compound & symmetry & system & method & remark & result \\
\hline
h-boron nitride & - & gallium atom occupying a boron lattice site (Ga_{B}) & r2SCAN+rVV10 with HSE06 band edges & may be too deep; such peaks were too low in GaN & luminescence band maximum for radiative capture of a hole by the defect with charge -2 3.53 eV \\
initially bare monoclinic HfO2(-111), after adsorbing 3.1 HF per nm² & - & removal of one surface atom as H2O(g), 1.31 nm² cell & HSE06//r2SCAN+rVV10 & not checked against measurements; a rebuilt layer, which a real surface needn't reach; an upper bound & minimum removal energy over the sites sampled, any ligands coming from the surface 1.42 eV \\
amorphous In-Ga-Zn oxide (In:Ga:Zn = 1:3:2) & - & O atom (neighbours Ga at 1.80 Å (which has 4 O), Zn at 1.99 Å (4 O), In at 2.06 Å (4 O); 2.81 Å from the defect) at interstitial H (charge -1; as H on metal; nearest metals In at 1.8 Å, Ga at 2.7 Å, Ga at 2.7 Å, Zn at 2.8 Å and Zn at 2.9 Å) & r2SCAN ΔSCF & not checked against measurements; a learned potential made the glass; usually not the lowest form at this charge; without the cell's charged background, about 0.2 eV higher per unit of positive charge & O 1s chemical shift in binding energy, referenced to the average of all O sites in the defect-free film -0.55 eV \\
beta-Si3N4 & P63/m & Re on Si's site, charge -1 & r²SCAN & - & Bader atomic charge at a single Si site (distance to defect centre: 3.2 Å) 3.09 e; avg. Bader charge (3 N sites, 3.3 Å from defect center) -2.32 e; Bader atomic charge at a single Si site (distance to defect centre: 3.4 Å) 3.07 e \\
the aqueous cleavage of the Al-N bond of Al(OH)2(H2O)-NHAl(OH)2(H2O) (a cluster model of AlN) by NH3 & - & 3 further explicit waters, etchant at 1 mol/L, a path on which the metal first binds the new group & ωB97M-V/SMD//B3LYP-D4 & this method missed its lab check; the metal has fewer neighbors than in many solids, so may react far more easily than its film; the metal may hold too few waters; ωB97M-V's barriers on metals are below measured ones; forms with a further bridge, which can be much lower, were left out & gas-phase electronic contribution to the activation free energy at 25 °C 42.1 kJ mol⁻¹; continuum solvation contribution to the Gibbs energy of activation at 25 °C 28.7 kJ mol⁻¹; vibrational zero-point term in the activation Gibbs energy at T = 25 °C -6.3 kJ mol⁻¹; thermal correction to ΔH‡ at 25 °C (ZPE not included) -2.1 kJ mol⁻¹; −TΔS‡ at 25 °C 3.7 kJ mol⁻¹ \\
zircon-type hafnium orthosilicate & - & hafnium–oxygen divacancy (V_{Hf}–V_{O}), charge -3, spin 1/2, about Cs symmetry, nucleus: O with 1 Si at 1.63 Å and 2 Hf at 2.12 to 2.26 Å, 1.63 Å from the atom with the most spin, mean of 2 alike & HSE06 & - & PAW-sphere p spin population of the atom 0.044 electrons \\
SiH4 on a (2×2)-O overlayer at fcc hollows on Ir(111), θ_O = 1/4 ML & - & coverage 0.98 × 10¹⁴ cm⁻², molecular state & r2SCAN+rVV10 & at best metastable, as a reacted form is lower in r2SCAN+rVV10 & Bader charge on the adsorbate (net, positive for electron loss) 0.01 e; adsorption-induced work function change -0.11 eV \\
Al substitutional at the Ga site of freestanding single-layer GaS & - & - & HSE06 & such values missed their lab check & (0/-1) acceptor level above the valence band 3.56 eV; (0/-1) acceptor level below the conduction band -0.32 eV; ε(0/-1) vs. vacuum -3.22 eV \\